Formula, Space group, Method, Remark, ΔE_mix vs. P63/mmc Cu2Sn3 and P63/mmc Co2Sn3 [meV atom⁻¹]
CoCuSn3, P63mc, MS-PBEl, doubtful: it includes the strain energy of another functional's geometry, -27.26